| formula | system | theory | remark | activation energy of the reaction from the adsorbed state, from the local Arrhenius slope at 250 °C [eV] | log10 of the first-order rate constant for reaction of the adsorbed species, in s⁻¹, at 250 °C | log10 of the reverse rate constant in s⁻¹ at 250 °C | log10 of the reaction probability at 250 °C |
|---|---|---|---|---|---|---|---|
| amorphous HfO2 film surface with an areal OH density of 6.7/nm² | reaction O-H* + ZrCl4 → O-ZrCl3* + HCl at a full inhibitor layer of (dimethylamino)trimethylsilane (bound by SiMe3(NMe2) + H* → SiC3H9* + C2H7N; 2.5 per nm²), lateral cell area 1.19 nm², under 10 Pa of gas | transition-state theory on ωB97M-V//r²SCAN+rVV10 | not checked against measurements; one patch of a glass that a learned potential made; with estimated vibrations | 1.01 | 3.4 | 9.8 | -0.9 |